{"formula": "HfZrO4", "sg": "P-1", "case": "Er on Hf's site, an ordered alloy", "xc": "DFT (r2SCAN)", "non-4f unpaired-electron count for net charge +1": 0.0, "non-4f unpaired-electron count for net charge 0": 1, "non-4f unpaired-electron count for net charge -1": 0.0}